{"compound": "an antiparallel bilayer of CdI2-type ZnCl2 on PtS2 midway between AbC AcB and AbC BaC stacking", "system": "sites lettered from the bottom, anions in capitals, strained to a common lattice", "method": "HSE06-D3(BJ) on r2SCAN+rVV10 geometries", "remark": "not checked against measurements; sensitive to the layer spacing, which this method didn't relax", "E_tot − E_tot(AbC AcB stacking) [meV per unit cell]": 16.97}
{"compound": "fluorinated monoclinic HfO2(001) with 7.6 × 10¹⁴ bridging F atoms/cm²", "system": "O atom (bonded to Ru; one of 3 alike) of intact adsorbed RuO4, surface coverage 0.95 nm⁻²", "method": "r2SCAN on r2SCAN+rVV10 geometries", "remark": "one of several forms of this termination; the surface is metastable, as it has a lower form", "ground-state QTAIM charge of O [e]": -0.51}
{"compound": "an O vacancy in amorphous In-Al oxide (In:Al = 2:1)", "system": "mean over sites", "method": "DD-PBE0 + transition-state theory with r2SCAN prefactors", "remark": "a learned potential made the glass; not checked against measurements; leaves out hops that are too fast for the theory, which lowers the mean", "order of magnitude (log10) of the per-second rate of the vacancy's lowest-barrier move at 400 °C, charge state +2": 8.5}
{"compound": "gaseous SF4Br", "system": "name: bromotetrafluorosulfur", "method": "binary-encounter-Bethe (BEB) theory on G0W0 levels//ωB97X-D3(BJ)", "remark": "not checked against measurements; a species has a lower, rearranged form", "electron energy at the peak of the ionisation cross section [eV]": 97}
{"compound": "otherwise H-passivated Ge(001)-2×1 surface", "system": "reaction Si2Cl6(g) → SiCl3* + SiCl3* (dissociative adsorption) at the two atoms of one dimer (bare Ge and bare Ge), slab model with a 2.56 nm² lateral cell", "method": "r2SCAN+rVV10", "remark": "other bonds change too", "ZPE correction to the activation barrier, measured from an intermediate [eV]": -0.03, "zero-point energy correction to the transition-state energy relative to the separated reactants [eV]": -0.01, "zero-point vibrational energy (ZPVE) correction to the reaction energy of the product relative to the separated reactants [eV]": 0.03}
{"compound": "Ir", "space_group": "Fm-3m", "system": "substitutional-interstitial Mn-C pair (Mn on the Ir site), supercell of 108 sites, pair distance 3.37 Å, 3 shared host neighbours, C with 6 neighbouring Ir", "method": "RPBE on rescaled r2SCAN geometries", "remark": "not checked against measurements", "pair binding energy (positive when binding is favorable) [eV]": 0.130}
{"compound": "Hf_Ru substitutional defect in amorphous Ru50Ti50", "system": "mean value over the sites sampled", "method": "r²SCAN", "remark": "this method missed its lab check; a learned potential made the glass; some hops end in hardly any well; only 2 sites gave a value; sites were chosen for an easy hop of the host's atom", "vacancy-assisted diffusion activation energy measured from the Ru self-diffusion value (difference of migration barriers, less the binding to the vacancy) [eV]": -0.15}
{"compound": "GaN (P63mc) with As on 6.25% of the N sites (2.7×10²¹ cm⁻³)", "system": "periodic array of neutral dopants, at the undoped r2SCAN lattice, no spin-orbit coupling", "method": "LAK on r2SCAN geometries", "remark": "not checked against measurements; the valence band edge is ill-defined", "doping-induced shift of the lowest sublevel of the split valence band edge [eV]": -0.228, "spectral weight of the lowest sublevel of the split valence band edge [%]": 61, "shift caused by doping in the second lowest of the levels split from the top of the valence band [eV]": 1.181, "spectral weight of the second-lowest sublevel of the split valence band edge [%]": 29}
{"compound": "Nb in place of one Ru atom 2.1 Å below the Al/Ru-terminated RuAl(110) surface", "method": "RPBE on rescaled rev-vdW-DF2 geometries", "remark": "the same calculation in rev-vdW-DF2 missed its lab check on pure metals", "Nb_Ru defect formation energy with chemical potentials from solid Nb and solid Ru [eV]": -0.37, "segregation energy E_seg with respect to the same type of site at a depth of 4.2 Å (negative if this site is favoured) [eV]": -0.87}
{"compound": "180° ferroelectric domain wall parallel to (010) in the polar orthorhombic (Pca2_1) phase of Hf0.944La0.028Ta0.028O2", "system": "no phase flip of the tetragonal pattern, polar layers coincident across the wall, a single random decoration of 216 lattice sites", "method": "PBEsol on r2SCAN+rVV10 geometries", "remark": "not checked against measurements; a layer may have turned towards the monoclinic phase", "domain wall formation energy (DWE) [mJ/m²]": 399}
{"compound": "LaCl3(10-10)", "system": "reaction LaH* + 2 Cl* → La vacancy + LaHCl2(g) at a top La atom (originally bonded to 8 Cl), 1.96 nm² cell", "method": "r2SCAN+rVV10", "remark": "not checked against measurements", "energy cost of releasing the etch product from the surface into the gas phase [eV]": 5.07}
{"compound": "Si0.5Ge0.5(100)-(2×1) precovered with 1 ML H (one per dimer atom), after adsorptive uptake of 19.6 O/nm²", "system": "periodic surface cell, 1.23 nm² in area", "method": "r2SCAN+rVV10", "remark": "a rebuilt layer, which a real surface needn't reach; one random arrangement of the alloy", "average Bader charge before modification on lifted surface Ge bonded to 1 added O [e]": 0.14, "average Bader charge after modification on lifted surface Ge bonded to 1 added O [e]": 0.91, "Ge–Ge distance prior to modification, averaged over the intact back bonds of a lifted surface Ge that ends up bound to 1 added O [Å]": 2.445, "⟨d_Ge–Ge⟩ of intact back bonds on the modified surface (lifted surface Ge bearing 1 added O) [Å]": 2.820}
{"compound": "P42/nmc tetragonal HfO2, Er on 6.25% of cation sites, compensating O vacancies on 1.56% of O sites", "system": "epitaxially strained to the (001) plane of the polar phase at -2% biaxial strain, in its own lowest-energy orientation, single Hf30Er2O63 SQS", "method": "HSE06 on r2SCAN+rVV10 geometries", "remark": "not checked against measurements; 4f levels left out", "highest occupied state relative to that of the polar Pca2_1 film (anion alignment) [eV]": -0.04, "conduction-band-minimum shift from the polar Pca21 film's value, anion-aligned [eV]": 1.04}
{"compound": "clean InN(0001)-2×2 with In adatoms", "system": "reaction CH4(g) → CH3* + H* (dissociative adsorption; CH3 goes to the In rest atom and H to the In adatom) at an adatom and the nearest rest atom (bare In and bare In), 1.30 nm² cell", "method": "HSE06-D3(BJ)//r2SCAN+rVV10", "remark": "r2SCAN+rVV10 missed its lab check on barriers; its electronic state is in doubt; the path was followed in a higher electronic state; the surface has already gained unpaired spins", "activation energy from the adsorbed state [eV]": 1.81, "overall energy barrier (largest rise from any state to a later one) [eV]": 1.81}
{"compound": "a-Ta2O5 (4.7 OH/nm²)", "system": "Ta atom (in C12H29N3Ta; bonded to 3 N, and to 2 O of the surface) of the adsorbed product of the step O-H* + Ta(NtBu)(NEt2)3 → O-Ta(NtBu)(NEt2)2* + HNEt2, surface coverage 0.79 nm⁻²", "method": "HSE06 ΔSCF on r2SCAN+rVV10 geometries", "remark": "its lab check passed, but had no case like this; one small patch, and a learned potential made the glass; the surface is metastable, as it has a lower form; the product may have lower forms; less sure for a transition metal in a compound", "ΔE_B(Ta 4f7/2) relative to the substrate line [eV]": -2.95}
{"compound": "amorphous Ga-Zn-O with Ga:Zn = 1:2", "system": "Ga atom (bonded to 4 O; 3.03 Å from the defect) at an O vacancy holding one H (charge -1; as H on metal; the missing O was bonded to 1 Ga and 3 Zn; nearest metals Ga at 1.7 Å, Zn at 1.9 Å, Zn at 2.1 Å, Zn at 2.3 Å and Ga at 3.5 Å)", "method": "r²SCAN", "remark": "such values missed their lab check; a learned potential made the glass; metals trap two of the electrons, and in HSE06 such forms are almost never as stable as charge +1", "⁷¹Ga quadrupolar coupling constant C_Q [MHz]": -17.4, "electric field gradient asymmetry parameter": 0.63}
{"compound": "nickel at the coincidence-lattice interface of molybdenum (110) with the nitrogen-terminated (0001) face of WC-type TaN", "system": "area per solute 1.05 nm², supercell with 15:14 surface cells, rotation angle 0.4°, in-plane strains in TaN of 1.4% and -0.7%", "method": "r²SCAN", "remark": "this method missed its lab check; an idealized interface, with no sites tried inside the TaN; the fracture surfaces are metastable", "change in Griffith work of interfacial separation per solute atom (Rice-Wang, negative if embrittling), solute on the molybdenum fracture surface [eV]": -0.89, "change in the Griffith work of interfacial separation due to the solute (solute on the Mo fracture surface) [J m-2]": -0.14}
{"compound": "oxygen-vacancy–sulfur complex near the interface of an amorphous SiO2 film on amorphous InGaZnO4", "system": "in the amorphous InGaZnO4, 1.3 Å away from interface 1", "method": "HSE", "remark": "one site in one model; a metastable level; the glass itself may hold the carrier; the passivant doesn't stay bonded at the defect; includes a wider rearrangement of the stack; an unsure charge correction; this method missed its lab check", "Fermi level above the amorphous InGaZnO4 VBM at which charge states +5 and +4 have equal formation energy [eV]": 1.98}
{"compound": "polar orthorhombic (Pca21) ZrO2 with Ge on 3.12% of the cation sites and Ce on 3.12% of the cation sites", "system": "stress-free, one quasi-random Zr30GeCeO64 cell, single domain, axis 1 the long one and 3 along the polarization as counted from fluorite", "method": "r2SCAN+rVV10", "frozen-ion piezoelectric constant e33 [C m⁻²]": 0.63, "internal-strain term of e33 [C m⁻²]": -2.42, "clamped-ion elastic constant C33 [GPa]": 424}
{"compound": "elementary step CH3OH* → CH2OH* + H* on EtCp-covered Rh(111) (1.9 EtCp nm⁻²)", "system": "slab area 1.57 × 10⁻¹⁴ cm² per cell", "method": "optB88-vdW//rev-vdW-DF2", "remark": "the same calculation in rev-vdW-DF2 missed its lab check on clean surfaces' barriers", "activation energy from the adsorbed reactant [eV]": 1.02, "reverse barrier height, E_b,rev, from products at infinite separation on the surface [eV]": 0.95, "E_TS − E(gas-phase reactant) [eV]": 0.34}
{"compound": "near-interface N_O plus F in an a-HfO2/a-In2O3 stack", "system": "in the amorphous In2O3, 5.5 Å away from interface 1", "method": "r²SCAN", "remark": "one site in one model; one charge is only metastable; the glass itself may hold the carrier; includes a wider rearrangement of the stack; an unsure charge correction; the same calculation in HSE06 missed its lab check", "Fermi level above the amorphous In2O3 VBM at which charge states +4 and +3 have equal formation energy [eV]": 1.84}
{"compound": "wurtzite GaN", "space_group": "P63mc", "system": "Sc on Ga's site next to Si on Ga's site, charge +1", "method": "r²SCAN", "remark": "such values missed their lab check, which had only other elements", "initial-state Ga 2p core-level shift ΔE_B with respect to the perfect crystal for the atom at 2.7 Å from the defect centre [eV]": 0.53, "Ga 2p binding-energy shift from the defect-free crystal in the initial-state approximation (average of 3 atoms 2.8 Å from the defect center) [eV]": 0.53, "initial-state Ga 2p core-level shift ΔE_B with respect to the perfect crystal for the atom at 3.5 Å from the defect centre [eV]": 0.51, "initial-state Ga 2p core-level shift ΔE_B with respect to the perfect crystal for the atom at 3.6 Å from the defect centre [eV]": 0.31, "Ga 2p binding-energy shift from the defect-free crystal in the initial-state approximation (average of 4 atoms 4.2 Å from the defect center) [eV]": 0.50, "initial-state Ga 2p core-level shift ΔE_B with respect to the perfect crystal for the atom at 4.8 Å from the defect centre [eV]": 0.45}
{"compound": "aluminum nitride (AlN)", "system": "complex of aluminum-site zinc and aluminum-site beryllium (Zn_Al–Be_Al), charge -1, spin 1/2, about Cs symmetry, nucleus: N with 3 Al at 1.85 to 1.88 Å and 1 Zn at 1.98 Å, 3.36 Å from the atom with the most spin, mean of 2 alike", "method": "HSE", "local p-channel spin population (PAW-sphere projection) [electrons]": 0.028}
{"compound": "bare La2O3(0001) in its hexagonal phase", "system": "band of the Si-O stretch of O bonded to three La and Si (mixed with the rock of CH3 bonded to Si; skeletal bend at La bonded to six O; the lower in wavenumber of 2 such; one mode per cell) at the reacting site after the step SiMe3(NMe2) → SiMe3* + NMe2*, computational cell 1.2 nm² in area", "method": "rev-vdW-DF2", "remark": "the product may have lower forms", "average length of the bonds undergoing the stretching vibration [Å]": 1.672}